{"formula": "gaseous ZnMe(O2CH)", "case": "name: (formato)(methyl)zinc", "xc": "binary-encounter-Bethe (BEB) theory on Hartree-Fock orbitals with an ωB97M-V threshold", "remark": "this method missed its lab check", "peak electron-impact TICS [Å²]": 9.76}
{"formula": "clean monoclinic HfO₂(001) slab", "case": "C atom (bonded to O and Mo; one of 5 alike) of intact adsorbed Mo(CO)6, surface coverage 0.95 nm⁻²", "xc": "PBEsol ΔSCF on r2SCAN+rVV10 geometries", "remark": "not checked against measurements; the surface is metastable, as it has a lower form; a bond of the surface opens", "C 1s XPS chemical shift vs. C bonded to O and Mo in gaseous molybdenum hexacarbonyl [eV]": -1.35}
{"formula": "wurtzite Al₀.₆₇Sc₀.₃₃N(0001) film sandwiched between Ti-terminated TiN(111) electrodes under short-circuit conditions", "case": "8 cation planes thick, ordered alloy with zigzag chains of the rarer cation, rock-salt TiN strained to fit the film, abrupt single-domain model, polarized from bottom to top, with one N vacancy in the layer of cation plane 3 from the bottom, one per 55 Å², neutral cell, planes counted from the interface that the polarization points away from", "xc": "r2SCAN+rVV10", "remark": "not checked against measurements; the electrode is strained by up to 5.6%", "average cation Bader charge in cation layer 7 [e]": 2.22, "average cation Bader charge in cation layer 8 [e]": 1.73}
{"formula": "reaction CH₃CH₂I* → CH₂CH₂I* + H* on Mo(110) with 1.1 toluene per nm² preadsorbed", "case": "periodic surface cell of 1.75 square nanometres", "xc": "rev-vdW-DF2", "remark": "this method missed its lab check on clean surfaces' barriers; an adsorbed state may be short-lived; the path may rise further; only an estimate, as no saddle converged; further bonds break past the saddle; the top lies below the separated reactants or products", "reverse reaction barrier with respect to separately adsorbed products [eV]": -0.01}
{"formula": "AlRu", "sg": "Pm-3m, No. 221", "case": "interstitial O paired with Cu substituting for Ru, CsCl prototype, 108-site supercell, pair distance 3.72 Å, 1 common host neighbour, O coordinated by 2 Al and 4 Ru", "xc": "DFT (r2SCAN)", "change in total relaxation volume on association of the two defects [Å^3]": -0.1, "maximum host-atom displacement [angstrom]": 0.33, "q_Bader(Cu) [e]": -0.81, "closest Cu-Al contact [angstrom]": 2.49, "displacement of Cu from the ideal lattice site [angstrom]": 0.05, "q_Bader(O) [e]": -1.42}
{"formula": "amorphous InGaZnO₄ surface carrying 6.9 × 10¹⁴ OH/cm²", "case": "band of the C-N stretch of NH bonded to C and Si (mixed with the rock of CH3 bonded to C; Si-N stretch of NH bonded to C and Si; one mode per cell) at the reacting site before the step O-SiH2(NHtBu)* + H2O → O-SiH2(OH)* + tBuNH2 (earlier: SiH2(NHtBu)2 binds at O-H and loses NHtBu as tBuNH2), slab model with a cell area of 1.2 nm²", "xc": "rev-vdW-DF2", "remark": "one small patch, and a learned potential made the glass", "mean bond length ⟨r⟩ of the stretching bonds [angstrom]": 1.488}
{"formula": "4H-SiC", "case": "vanadium dopant on a Si site next to a S dopant on a C site, 4H, q = +1, S = 1, kk configuration (quasi-cubic C and Si sites), C3v symmetry", "xc": "DD-PBE0 on HSE06 geometries", "N↑ − N↓ summed over all C atoms [electrons]": 0.09, "N↑ − N↓ summed over all S atoms [electrons]": 0.04, "N↑ − N↓ summed over all Si atoms [electrons]": 0.15, "N↑ − N↓ summed over all V atoms [electrons]": 1.72}
{"formula": "the aqueous oxidation of the Si-Sb bond of SiH2(OH)-SbH2 (a cluster model of antimony-doped silicon) by peracetic acid", "case": "3 further explicit waters, etchant at 1 mol/L, multistep oxidation", "xc": "LC-ωPBE-D3(BJ)/SMD//B3LYP-D4", "remark": "this method missed its lab check; in ωB97M-V/SMD it lies below a neighboring minimum, so is no barrier from that side", "ΔG at 25 °C from the separated reactants to the first transition state (Si–O bond formation with hydrogen transfer) [kJ mol⁻¹]": 74.2}
{"formula": "Al", "sg": "Fm-3m", "case": "randomly placed Ga atoms on Al sites, 25.0 per 100 lattice sites", "xc": "DFT-PBEsol", "remark": "a cell changed shape, which a film might not allow", "RMS atomic displacement from lattice sites [angstrom]": 0.03, "maximum principal strain relative to the perfect crystal at equal volume, in any cell, ±2 percentage points [%]": 3.8}
{"formula": "clean Rh(111)", "case": "C atom (bonded to H, 2 C and Ru; C-C 1.49 to 1.50 Å, C-Ru 2.16 Å) of intact adsorbed RuCp2, surface coverage 1.01 nm⁻²", "xc": "RPBE ΔSCF on r2SCAN+rVV10 geometries", "remark": "not checked against measurements; partly dissociated, with a bond stretched by over 18%; at best metastable, as a reacted form is lower", "E_B(C 1s) + Φ(adsorbate-free surface) − E_B(C 1s, C bonded to H, 2 C and Ru in RuCp2 gas) [eV]": -1.34}
{"formula": "otherwise H-covered Ge(001)-2×1", "case": "reaction BCl2* + H* → BCl* + HCl(g) (elimination from an adsorbed fragment; the group's Cl leaves with the other site's H, and its B atom bonds to that site) at neighbouring atoms of two dimers in one row (Ge-BCl2 and Ge-H), 2.56 nm² cell", "xc": "transition-state theory on r2SCAN+rVV10", "remark": "not checked against measurements; a higher saddle may lie on the way", "log10 k (k in s⁻¹) at 300 °C": -9.1, "log10 k (k in s⁻¹) at 400 °C": -5.7, "log10 k (k in s⁻¹) at 500 °C": -3.2}
{"formula": "aniline adsorbed on bare diamond(100), with symmetric dimers (2×1)", "case": "intact molecule, surface coverage 0.99 nm^-2", "xc": "r2SCAN+rVV10", "substrate deformation energy E_def,sub [eV]": 2.38, "distortion energy of the adsorbate, E_dist,ads [eV]": 6.28, "interaction energy of the strained adsorbate and surface in the distortion/interaction analysis [eV]": -14.53, "E_c^nl contribution to E_ads [eV]": -0.65}